Calculated properties

With transition-state theory on rev-vdW-DF2//r²SCAN+rVV10, we obtain for the reaction O-Zr(C5H5)(NMe2)2* + O3 → O-Zr(NMe2)2(C5H5O3)* (oxidant's insertion; following O-H* + ZrCp(NMe2)3 → O-Zr(C5H5)(NMe2)2* + HNMe2; the grafted Zr is bonded to one O of the surface) on OH-terminated α-cristobalite SiO$_{2}$(101), 4.9 single SiOH/nm² (cell cross-section 1.63 nm² parallel to the surface) (remark: not checked against measurements; one determinant describes ozone poorly) a common logarithm of the barrier-crossing frequency per free site, in s⁻¹, from the gas at 1 Torr and 100 °C of 3.0, a common logarithm of the barrier-crossing frequency per free site, in s⁻¹, from the gas at 1 Torr and 200 °C of 2.6, a common logarithm of the barrier-crossing frequency per free site, in s⁻¹, from the gas at 1 Torr and 300 °C of 2.3 and a common logarithm of the barrier-crossing frequency per free site, in s⁻¹, from the gas at 1 Torr and 400 °C of 2.2.
With transition-state theory on r²SCAN+rVV10, we obtain for the reaction SiH4(g) → SiH3* + H* (dissociative adsorption) at two neighbouring top atoms (bare Si and bare Si) on otherwise H-covered Si(111) (1.15 nm² cell) (remark: this method missed its lab check on barriers) a common logarithm of the barrier-crossing frequency per free site, in s⁻¹, from the gas at 1 Torr and 400 °C of 3.0, a common logarithm of the barrier-crossing frequency per free site, in s⁻¹, from the gas at 1 Torr and 600 °C of 3.1, a common logarithm of the barrier-crossing frequency per free site, in s⁻¹, from the gas at 1 Torr and 800 °C of 3.2, a common logarithm of the barrier-crossing frequency per free site, in s⁻¹, from the gas at 1 Torr and 1000 °C of 3.4 and a lg(k/s⁻¹), adsorbed state → TS, at 400 °C of 10.1.
With transition-state theory on HSE06-D3(BJ)//r²SCAN+rVV10, we obtain for the reaction Ge2H6(g) → Ge2H5* + H* (dissociative adsorption) at the two atoms of one dimer (bare Ge and bare Ge) on clean Si(001)-(2×1) surface (cell cross-section 2.36 nm² parallel to the surface) (remark: r2SCAN+rVV10 missed its lab check on barriers; a barrierless path may exist) a common logarithm of the barrier-crossing frequency per free site, in s⁻¹, from the gas at 1 Torr and 400 °C of 2.5, a common logarithm of the barrier-crossing frequency per free site, in s⁻¹, from the gas at 1 Torr and 600 °C of 2.3, a common logarithm of the barrier-crossing frequency per free site, in s⁻¹, from the gas at 1 Torr and 800 °C of 2.1, a common logarithm of the barrier-crossing frequency per free site, in s⁻¹, from the gas at 1 Torr and 1000 °C of 2.1, a lg(k/s⁻¹), adsorbed state → TS, at 400 °C of 7.0 and a lg(k/s⁻¹), adsorbed state → TS, at 600 °C of 8.1.